Relaxed structures from a DFT study of Mo on C's site in C (Fd-3m)

They can include metastable forms and reference structures, such as a clean host or a free molecule. Learned potentials proposed many of the starting structures, and made any amorphous part.

A periodic cell (C255Mo, charge +1, net moment 1 μB), relaxed in HSE06:
256
Lattice="-7.0907 7.0907 7.0907 7.0907 -7.0907 7.0907 7.0907 7.0907 -7.0907" pbc="T T T"
C 7.089 7.089 -7.088
C 6.2 6.201 -6.2
C 7.086 5.322 -5.317
C 5.317 7.09 -5.315
C 6.202 4.432 -4.43
C 4.432 6.205 -4.429
C 3.547 3.547 -3.544
C 7.088 3.547 -3.546
C 5.317 5.318 -3.545
C 3.551 7.097 -3.544
C 2.663 2.663 -2.657
C 4.433 4.432 -2.66
C 7.972 4.436 -2.662
C 2.671 6.218 -2.658
C 6.203 6.205 -2.661
C 4.434 7.98 -2.66
C 2.661 9.749 -2.66
C 3.546 1.774 -1.774
C 5.318 3.54 -1.779
C 8.86 3.548 -1.773
C 1.786 3.557 -1.768
C 3.549 5.322 -1.774
C 7.089 5.315 -1.777
C 1.777 7.098 -1.771
C 5.318 7.09 -1.775
C 3.546 8.865 -1.774
C 10.605 1.763 -1.742
C 2.66 0.89 -0.887
C 6.203 0.888 -0.888
C 9.722 0.879 -0.859
C 13.288 0.883 -0.875
C 0.913 2.668 -0.859
C 4.432 2.658 -0.888
C 7.975 2.656 -0.887
C 2.667 4.437 -0.882
C 6.204 4.419 -0.899
C 0.892 6.218 -0.879
C 4.435 6.201 -0.89
C 2.66 7.981 -0.888
C 6.206 7.974 -0.891
C 3.544 0.008 -0.005
C 7.087 0.004 0
C 10.631 -0.011 0.015
C 1.783 1.775 0.012
C 5.317 1.773 -0.002
C 8.851 1.771 0.012
C 3.547 3.542 0
C 7.091 3.539 -0.005
C 0.004 3.557 0.015
C 1.775 5.322 0.003
C 5.32 5.293 -0.021
C 0 7.098 0.006
C 3.546 7.089 -0.002
C 7.095 7.08 -0.014
C 1.761 8.866 -0.011
C 6.208 6.156 0.846
C 2.652 -0.873 0.88
C 6.202 -0.875 0.882
C 9.745 -0.891 0.895
C 0.885 0.89 0.888
C 4.431 0.891 0.884
C 7.971 0.887 0.892
C 11.52 0.884 0.892
C -0.885 2.663 0.892
C 2.664 2.659 0.892
C 6.204 2.655 0.884
C 9.75 2.656 0.888
C 0.89 4.437 0.895
C 4.433 4.421 0.882
C 7.983 4.419 0.88
C -0.886 6.218 0.899
C 2.661 6.204 0.889
C 0.884 7.981 0.888
C 4.438 7.974 0.876
C -0.888 9.749 0.889
C 2.632 9.758 0.86
C 0.878 11.528 0.883
C 5.33 7.023 1.722
C 3.514 8.874 1.742
C 7.093 -1.758 1.77
C 10.637 -1.775 1.778
C 3.535 -1.747 1.763
C 1.767 0.008 1.772
C 5.317 0.008 1.771
C 8.863 0.004 1.776
C -0.002 1.774 1.775
C 3.546 1.774 1.775
C 7.088 1.772 1.775
C 10.637 1.772 1.775
C -1.773 3.547 1.775
C 1.772 3.543 1.776
C 5.318 3.538 1.771
C 8.868 3.539 1.772
C -0.002 5.322 1.778
C 3.542 5.304 1.77
C 7.1 5.293 1.763
C -1.772 7.097 1.779
C 1.769 7.089 1.774
C -0.002 8.865 1.775
C -1.774 10.63 1.779
C 1.758 10.648 1.768
C 6.37 7.766 2.494
C 9.754 -2.655 2.663
C 2.618 -2.61 2.655
C 6.206 -2.626 2.657
C 0.873 -0.873 2.659
C 4.428 -0.871 2.656
C 7.981 -0.875 2.661
C -0.89 0.889 2.66
C 2.656 0.891 2.659
C 6.203 0.89 2.66
C 9.752 0.888 2.66
C -2.657 2.657 2.66
C 0.883 2.658 2.66
C 4.432 2.656 2.66
C 7.979 2.655 2.659
C -0.888 4.432 2.661
C 2.653 4.421 2.661
C 6.207 4.417 2.656
C -2.658 6.205 2.66
C 0.881 6.201 2.663
C 4.429 6.172 2.657
C 8.017 6.156 2.655
C -0.888 7.98 2.662
C 2.648 7.974 2.666
C -2.659 9.748 2.662
C 0.881 9.753 2.657
C 3.494 -3.477 3.533
C 5.317 -1.751 3.546
C 1.751 -1.747 3.544
C 8.884 -1.747 3.548
C -0.007 0.006 3.545
C 3.542 0.008 3.545
C 7.093 0.008 3.546
C -1.773 1.773 3.546
C 1.77 1.773 3.546
C 5.317 1.773 3.546
C 8.865 1.773 3.546
C -3.539 3.54 3.545
C -0.007 3.54 3.547
C 3.542 3.538 3.546
C 7.093 3.538 3.545
C -1.773 5.318 3.546
C 1.751 5.293 3.548
C 5.317 5.297 3.546
C 8.884 5.293 3.544
C 7.141 7.023 3.533
C -3.544 7.09 3.545
C -0.003 7.09 3.546
C -1.773 8.864 3.546
C 1.765 8.864 3.546
C 7.141 -3.477 3.559
C 3.494 7.023 3.559
C 4.429 -2.626 4.435
C 8.017 -2.61 4.437
C 2.653 -0.875 4.43
C 6.207 -0.871 4.436
C 0.883 0.888 4.431
C 4.432 0.89 4.432
C 7.979 0.891 4.433
C -0.89 2.657 4.431
C 2.656 2.655 4.433
C 6.203 2.656 4.432
C -2.659 4.432 4.43
C 0.873 4.419 4.433
C 4.428 4.417 4.436
C 7.981 4.421 4.43
C -4.428 6.201 4.428
C -0.889 6.205 4.431
C 2.618 6.156 4.437
C 6.206 6.172 4.435
C -2.659 7.98 4.429
C 0.881 7.974 4.434
C -0.888 9.748 4.429
C 2.648 9.754 4.425
C 6.369 -4.22 4.598
C 4.265 7.766 4.598
C 7.121 -5.307 5.349
C 3.542 -1.758 5.321
C 7.1 -1.747 5.328
C 1.772 0.004 5.316
C 5.318 0.008 5.321
C -0.002 1.772 5.317
C 3.546 1.772 5.317
C 7.088 1.774 5.317
C -1.774 3.547 5.316
C 1.767 3.539 5.319
C 5.317 3.538 5.321
C 8.863 3.543 5.316
C -3.545 5.322 5.314
C -0.005 5.315 5.317
C 3.535 5.293 5.328
C 7.093 5.304 5.321
C -5.316 7.089 5.318
C -1.774 7.097 5.312
C 1.758 7.08 5.323
C -0.002 8.863 5.317
C 5.33 -3.477 5.37
C 5.304 7.023 5.37
C 4.438 -4.428 6.215
C 2.661 -2.658 6.202
C 6.208 -2.61 6.245
C 0.89 -0.891 6.197
C 4.433 -0.875 6.21
C 2.664 0.887 6.199
C 6.204 0.891 6.207
C -2.661 2.663 6.2
C 0.885 2.656 6.203
C 4.431 2.655 6.207
C 7.971 2.659 6.199
C -4.436 4.437 6.197
C -0.891 4.436 6.2
C 2.652 4.419 6.211
C 6.202 4.421 6.21
C -2.66 6.218 6.192
C 0.878 6.2 6.209
C 4.427 6.156 6.245
C 7.974 6.204 6.202
C 5.317 -5.318 7.098
C 3.546 -3.543 7.094
C 1.775 -1.776 7.088
C 5.32 -1.747 7.113
C 3.547 0.004 7.091
C -1.773 1.773 7.084
C 1.783 1.771 7.08
C 5.317 1.773 7.094
C -0.001 3.548 7.088
C 3.544 3.539 7.096
C 7.087 3.543 7.091
C -3.551 3.557 7.077
C -5.322 5.322 7.088
C -1.775 5.343 7.07
C 1.769 5.315 7.094
C 5.315 5.293 7.113
C -2.664 4.481 7.937
C 4.435 -2.655 7.982
C 2.667 -0.891 7.973
C 0.913 0.879 7.951
C 4.432 0.888 7.98
C -0.894 2.663 7.967
C 2.66 2.656 7.979
C 0.883 4.433 7.98
C 4.431 4.419 7.99
C 0.03 1.763 8.833
C -1.786 3.614 8.813
C 3.549 -1.775 8.865
C 1.786 -0.011 8.859
C 3.546 1.772 8.865
C 1.775 3.548 8.865
C -2.825 2.871 9.584
C 2.671 -2.672 9.75
C 2.663 0.884 9.748
C 0.896 2.663 9.757
Mo -1.773 1.773 10.636
C 1.779 1.773 10.636
C 0.896 0.883 11.516

A periodic cell (C255Mo, net moment 2 μB), relaxed in HSE06:
256
Lattice="-7.0907 7.0907 7.0907 7.0907 -7.0907 7.0907 7.0907 7.0907 -7.0907" pbc="T T T"
C 6.2 6.202 -6.199
C 7.085 5.322 -5.317
C 5.316 7.09 -5.315
C 6.202 4.432 -4.431
C 4.432 6.205 -4.429
C 3.548 3.546 -3.544
C 7.087 3.546 -3.546
C 5.317 5.318 -3.545
C 3.55 7.096 -3.544
C 2.665 2.662 -2.656
C 4.433 4.432 -2.659
C 7.971 4.434 -2.662
C 2.67 6.216 -2.659
C 6.203 6.205 -2.661
C 4.433 7.979 -2.66
C 3.548 1.774 -1.772
C 7.087 1.772 -1.772
C 5.319 3.54 -1.778
C 8.858 3.545 -1.773
C 1.79 3.555 -1.763
C 3.55 5.322 -1.773
C 7.089 5.314 -1.778
C 1.776 7.096 -1.773
C 5.319 7.09 -1.776
C 3.544 8.865 -1.776
C 10.585 1.752 -1.722
C 2.663 0.89 -0.884
C 6.202 0.887 -0.886
C 4.433 2.658 -0.886
C 7.971 2.656 -0.884
C 2.669 4.437 -0.881
C 6.204 4.42 -0.898
C 0.891 6.215 -0.881
C 4.434 6.202 -0.891
C 2.656 7.98 -0.891
C 9.709 0.883 -0.846
C 0.926 2.663 -0.846
C -0.001 0.001 0.004
C 3.545 0.005 -0.003
C 7.085 0.001 0.004
C 10.626 -0.009 0.019
C 1.793 1.776 0.021
C 5.317 1.773 0
C 8.842 1.769 0.021
C 3.55 3.545 0.004
C 7.089 3.54 -0.003
C 0.009 3.555 0.019
C 1.776 5.322 0.004
C 5.321 5.297 -0.021
C -0.001 7.096 0.004
C 3.545 7.091 -0.004
C 1.751 8.867 -0.021
C 6.207 6.164 0.846
C 2.618 9.753 0.846
C 2.653 -0.876 0.881
C 6.2 -0.881 0.884
C 9.744 -0.892 0.897
C 0.888 0.89 0.892
C 4.432 0.889 0.887
C 7.965 0.886 0.898
C 11.519 0.884 0.894
C -0.884 2.662 0.894
C 2.67 2.659 0.898
C 6.203 2.657 0.887
C 9.747 2.656 0.892
C 0.891 4.437 0.897
C 4.434 4.427 0.884
C 7.982 4.422 0.881
C -0.887 6.216 0.898
C 2.661 6.207 0.889
C 0.881 7.98 0.884
C 4.433 7.979 0.873
C 0.876 11.528 0.881
C 5.338 7.041 1.723
C 3.495 8.884 1.723
C 3.535 -1.754 1.764
C 7.09 -1.768 1.773
C 10.636 -1.776 1.778
C 1.768 0.005 1.774
C 5.316 0.003 1.773
C 8.859 0.001 1.778
C 0 1.774 1.776
C 3.55 1.774 1.778
C 7.085 1.772 1.778
C 10.635 1.772 1.776
C -1.772 3.546 1.776
C 1.776 3.545 1.778
C 5.319 3.542 1.773
C 8.866 3.54 1.774
C -0.001 5.322 1.778
C 3.545 5.314 1.773
C 7.099 5.3 1.764
C -1.772 7.096 1.778
C 1.768 7.091 1.773
C -0.004 8.865 1.773
C -1.775 10.631 1.778
C 1.754 10.645 1.764
C 9.754 -2.657 2.662
C 2.618 -2.619 2.656
C 6.202 -2.646 2.661
C 0.874 -0.875 2.659
C 4.428 -0.879 2.656
C 7.979 -0.881 2.663
C -0.889 0.889 2.661
C 2.659 0.889 2.66
C 6.202 0.888 2.661
C 9.749 0.887 2.661
C -2.657 2.657 2.661
C 0.885 2.658 2.661
C 4.433 2.658 2.661
C 7.976 2.657 2.66
C -0.888 4.432 2.661
C 2.656 4.427 2.663
C 6.207 4.425 2.656
C -2.658 6.205 2.66
C 0.881 6.202 2.663
C 4.433 6.191 2.661
C -0.888 7.979 2.661
C 2.645 7.979 2.661
C -2.658 9.748 2.661
C 0.879 9.753 2.656
C 3.495 -3.495 3.525
C 1.751 -1.752 3.542
C 5.317 -1.764 3.546
C 8.884 -1.752 3.549
C -0.006 0.005 3.544
C 3.544 0.003 3.544
C 7.09 0.003 3.547
C -1.773 1.773 3.546
C 1.772 1.773 3.546
C 5.317 1.773 3.546
C 8.863 1.773 3.546
C -3.541 3.54 3.544
C -0.006 3.54 3.547
C 3.544 3.542 3.547
C 7.09 3.542 3.544
C -1.773 5.318 3.546
C 1.751 5.297 3.549
C 5.317 5.309 3.546
C -3.543 7.09 3.544
C -0.004 7.09 3.547
C -1.773 8.863 3.546
C 1.763 8.863 3.546
C 7.14 -3.495 3.567
C 3.495 7.041 3.567
C 4.433 -2.646 4.43
C 8.017 -2.619 4.436
C 2.656 -0.881 4.429
C 6.207 -0.879 4.435
C 0.885 0.887 4.43
C 4.433 0.888 4.43
C 7.976 0.889 4.431
C -0.889 2.657 4.43
C 2.659 2.657 4.431
C 6.202 2.658 4.43
C 9.749 2.658 4.43
C -2.659 4.432 4.43
C 0.874 4.42 4.432
C 4.428 4.425 4.435
C 7.979 4.427 4.429
C -4.427 6.202 4.429
C -0.889 6.205 4.431
C 2.618 6.164 4.436
C 6.202 6.191 4.43
C -2.658 7.979 4.43
C 0.879 7.974 4.435
C -0.888 9.748 4.43
C 2.645 9.748 4.43
C 6.388 -4.247 4.617
C 4.246 7.792 4.617
C 3.545 -1.768 5.318
C 7.099 -1.754 5.328
C 1.776 0.001 5.313
C 5.319 0.003 5.319
C 0 1.772 5.315
C 3.55 1.772 5.313
C 7.085 1.774 5.313
C -1.774 3.546 5.315
C 1.768 3.54 5.318
C 5.316 3.542 5.319
C 8.859 3.545 5.313
C -3.545 5.322 5.313
C -0.006 5.314 5.318
C 3.535 5.3 5.328
C 7.09 5.314 5.318
C -5.314 7.091 5.318
C -1.775 7.096 5.313
C 1.754 7.081 5.328
C 7.14 -5.297 5.368
C 5.338 -3.495 5.368
C 5.296 7.041 5.368
C 6.202 -6.202 6.218
C 4.433 -4.434 6.218
C 2.661 -2.662 6.202
C 6.207 -2.619 6.245
C 0.891 -0.892 6.194
C 4.434 -0.881 6.207
C -0.884 0.884 6.198
C 2.67 0.886 6.193
C 6.203 0.889 6.204
C -2.662 2.662 6.198
C 0.888 2.656 6.2
C 4.432 2.657 6.204
C 7.965 2.659 6.193
C -4.438 4.437 6.194
C -0.89 4.434 6.2
C 2.653 4.422 6.21
C 6.2 4.427 6.207
C -2.66 6.216 6.193
C 0.876 6.199 6.21
C 4.427 6.164 6.245
C 5.317 -5.318 7.1
C 3.545 -3.546 7.095
C 1.776 -1.777 7.087
C 5.321 -1.752 7.112
C 0.009 -0.009 7.073
C 3.55 0.001 7.087
C -1.773 1.773 7.082
C 1.793 1.769 7.07
C 5.317 1.773 7.091
C -0.001 3.545 7.087
C 3.545 3.54 7.095
C 7.085 3.545 7.087
C -3.555 3.555 7.073
C -5.323 5.322 7.087
C -1.777 5.339 7.07
C 1.768 5.314 7.095
C 5.314 5.297 7.112
C 0.926 0.883 7.937
C -2.663 4.472 7.937
C 4.434 -2.657 7.982
C 2.669 -0.892 7.972
C 4.433 0.887 7.977
C -0.889 2.657 7.964
C 2.663 2.656 7.975
C 6.202 2.658 7.977
C 0.883 4.429 7.98
C 4.431 4.42 7.989
C 0.05 1.752 8.813
C -1.794 3.596 8.813
C 3.55 -1.776 8.864
C 1.79 -0.009 8.854
C 3.548 1.772 8.863
C 1.776 3.545 8.864
C -0.702 0.702 9.565
C -2.844 2.844 9.565
C 2.67 -2.671 9.75
C 0.926 -0.927 9.746
C 2.665 0.884 9.747
C 0.899 2.657 9.752
C 1.793 -1.794 10.633
C 0.05 -0.05 10.615
Mo -1.773 1.773 10.636
C 1.781 1.773 10.636
C 0.899 0.888 11.521
C 0.883 -0.884 13.293

A periodic cell (C255Mo, charge -1, net moment 1 μB), relaxed in HSE06:
256
Lattice="-7.0907 7.0907 7.0907 7.0907 -7.0907 7.0907 7.0907 7.0907 -7.0907" pbc="T T T"
C 6.2 6.201 -6.2
C 7.084 5.322 -5.317
C 5.316 7.09 -5.316
C 6.202 4.431 -4.43
C 4.432 6.205 -4.43
C 3.546 3.545 -3.544
C 7.089 3.545 -3.546
C 5.318 5.318 -3.545
C 3.552 7.097 -3.544
C 2.662 2.662 -2.657
C 4.433 4.431 -2.66
C 7.973 4.435 -2.662
C 2.672 6.218 -2.659
C 6.203 6.205 -2.66
C 4.434 7.98 -2.66
C 2.66 9.748 -2.66
C 3.546 1.774 -1.773
C 5.319 3.539 -1.779
C 8.862 3.544 -1.776
C 1.788 3.556 -1.764
C 3.551 5.322 -1.773
C 7.09 5.314 -1.778
C 1.778 7.097 -1.772
C 5.319 7.09 -1.774
C 3.546 8.865 -1.774
C 10.594 1.75 -1.731
C 2.661 0.89 -0.886
C 6.203 0.888 -0.888
C 13.288 0.887 -0.881
C 0.922 2.66 -0.85
C 4.433 2.658 -0.888
C 7.974 2.656 -0.886
C 2.668 4.437 -0.881
C 6.204 4.418 -0.9
C 0.892 6.216 -0.88
C 4.435 6.201 -0.89
C 2.658 7.98 -0.889
C 9.713 0.885 -0.85
C 3.544 0.007 -0.005
C 7.085 0.001 0.003
C 10.627 -0.011 0.017
C 14.178 0.001 0.001
C 1.791 1.777 0.019
C 5.318 1.773 -0.001
C 8.844 1.768 0.019
C 3.55 3.544 0.003
C 7.091 3.538 -0.005
C 0.008 3.556 0.017
C 1.777 5.323 0.005
C 5.322 5.293 -0.023
C 0 7.098 0.006
C 3.548 7.092 -0.001
C 7.098 7.08 -0.016
C 1.754 8.868 -0.018
C 6.206 6.158 0.845
C 2.653 -0.875 0.88
C 6.201 -0.88 0.883
C 9.745 -0.891 0.896
C 0.886 0.89 0.889
C 4.431 0.889 0.886
C 7.966 0.887 0.897
C 11.52 0.884 0.89
C -0.885 2.662 0.89
C 2.669 2.658 0.897
C 6.204 2.656 0.886
C 9.749 2.656 0.889
C 0.891 4.437 0.896
C 4.434 4.425 0.883
C 7.983 4.42 0.881
C -0.887 6.218 0.9
C 2.662 6.207 0.89
C 0.883 7.98 0.886
C 4.438 7.978 0.882
C -0.888 9.748 0.888
C 2.623 9.751 0.85
C 0.877 11.527 0.882
C 5.344 7.033 1.723
C 3.503 8.886 1.731
C 3.535 -1.751 1.763
C 7.089 -1.767 1.774
C 10.636 -1.777 1.779
C 1.767 0.007 1.772
C 5.316 0.004 1.772
C 8.86 0.001 1.778
C -0.001 1.774 1.774
C 3.55 1.774 1.778
C 7.086 1.771 1.778
C 10.637 1.771 1.774
C -1.772 3.545 1.775
C 1.775 3.544 1.778
C 5.319 3.541 1.772
C 8.868 3.538 1.772
C -0.001 5.322 1.779
C 3.546 5.312 1.774
C 7.101 5.296 1.763
C -1.772 7.097 1.78
C 1.771 7.092 1.776
C -0.002 8.865 1.774
C -1.775 10.629 1.78
C 1.756 10.646 1.765
C 6.385 7.789 2.478
C 9.753 -2.656 2.663
C 2.617 -2.613 2.657
C 6.201 -2.644 2.662
C 0.872 -0.873 2.659
C 4.428 -0.878 2.656
C 7.98 -0.88 2.662
C -0.89 0.889 2.66
C 2.658 0.889 2.659
C 6.202 0.888 2.661
C 9.751 0.887 2.661
C -2.657 2.656 2.66
C 0.884 2.658 2.661
C 4.433 2.657 2.661
C 7.977 2.656 2.659
C -0.888 4.431 2.661
C 2.655 4.425 2.662
C 6.207 4.423 2.656
C -2.658 6.205 2.66
C 0.882 6.201 2.663
C 4.434 6.189 2.662
C 8.018 6.158 2.657
C -0.887 7.98 2.662
C 2.654 7.978 2.666
C -2.659 9.747 2.662
C 0.882 9.752 2.657
C 3.495 -3.488 3.519
C 5.318 -1.762 3.546
C 1.749 -1.748 3.541
C -0.007 0.007 3.544
C 3.544 0.004 3.544
C 7.091 0.004 3.547
C -1.773 1.773 3.546
C 1.771 1.773 3.546
C 5.318 1.773 3.546
C 8.864 1.773 3.546
C -3.539 3.539 3.544
C -0.007 3.539 3.547
C 3.544 3.541 3.547
C 7.091 3.541 3.544
C -1.773 5.318 3.546
C 5.318 5.307 3.546
C 8.886 5.293 3.541
C 7.14 7.034 3.519
C -3.544 7.091 3.544
C -0.002 7.091 3.547
C -1.773 8.863 3.546
C 1.77 8.863 3.546
C 7.14 -3.488 3.572
C 8.886 -1.748 3.55
C 1.749 5.293 3.551
C 3.495 7.034 3.572
C 4.434 -2.644 4.43
C 8.018 -2.613 4.434
C 2.655 -0.88 4.429
C 6.207 -0.878 4.435
C 0.884 0.887 4.431
C 4.433 0.888 4.43
C 7.977 0.889 4.432
C -0.89 2.656 4.431
C 2.658 2.656 4.432
C 6.202 2.657 4.43
C -2.658 4.431 4.43
C 0.872 4.418 4.432
C 4.428 4.423 4.435
C 7.98 4.425 4.429
C -4.428 6.201 4.428
C -0.888 6.205 4.431
C 2.617 6.158 4.434
C 6.201 6.189 4.43
C -2.659 7.98 4.429
C 0.882 7.974 4.434
C -0.887 9.747 4.429
C 2.654 9.749 4.426
C 6.385 -4.243 4.613
C 4.25 7.788 4.613
C 3.546 -1.767 5.317
C 7.101 -1.751 5.329
C 1.775 0.001 5.313
C 5.319 0.004 5.319
C -0.001 1.771 5.317
C 3.55 1.771 5.314
C 7.086 1.774 5.314
C -1.774 3.545 5.317
C 1.767 3.538 5.319
C 5.316 3.541 5.319
C 8.86 3.544 5.313
C -3.545 5.322 5.312
C -0.006 5.314 5.318
C 3.535 5.296 5.329
C 7.089 5.312 5.317
C -1.775 7.097 5.311
C 1.756 7.08 5.326
C -0.002 8.862 5.317
C 7.132 -5.296 5.36
C 5.344 -3.488 5.368
C 5.291 7.033 5.368
C 4.438 -4.433 6.21
C 2.662 -2.661 6.201
C 6.206 -2.613 6.246
C 0.891 -0.891 6.195
C 4.434 -0.88 6.208
C -0.885 0.884 6.201
C 2.669 0.887 6.194
C 6.204 0.889 6.205
C -2.661 2.662 6.201
C 0.886 2.656 6.202
C 4.431 2.656 6.205
C 7.966 2.658 6.194
C -4.437 4.437 6.195
C -0.89 4.435 6.2
C 2.653 4.42 6.211
C 6.201 4.425 6.208
C -2.659 6.218 6.191
C 0.877 6.199 6.209
C 4.429 6.158 6.246
C 7.973 6.207 6.201
C 5.318 -5.318 7.093
C 3.548 -3.546 7.092
C 1.777 -1.777 7.086
C 5.322 -1.748 7.114
C 3.55 0.001 7.088
C -1.773 1.773 7.089
C 1.791 1.768 7.072
C 5.318 1.773 7.092
C -0.004 3.544 7.09
C 3.544 3.538 7.096
C 7.085 3.544 7.088
C -3.554 3.556 7.075
C -5.323 5.323 7.086
C -1.778 5.343 7.068
C 1.767 5.313 7.096
C 5.313 5.293 7.114
C 0.922 0.885 7.941
C -2.662 4.478 7.936
C 4.435 -2.656 7.981
C 2.668 -0.891 7.973
C 4.433 0.888 7.979
C -0.893 2.658 7.972
C 2.661 2.656 7.977
C 0.882 4.429 7.981
C 4.431 4.418 7.991
C 0.041 1.75 8.822
C -1.8 3.603 8.814
C 3.551 -1.777 8.864
C 1.788 -0.011 8.855
C 3.546 1.771 8.865
C 1.773 3.544 8.867
C -2.841 2.847 9.569
C 2.662 0.884 9.748
C 2.672 -2.673 9.75
C 0.891 2.658 9.756
Mo -1.773 1.773 10.636
C 1.774 1.773 10.636
C 0.891 0.887 11.516
C 1.773 0.001 12.406
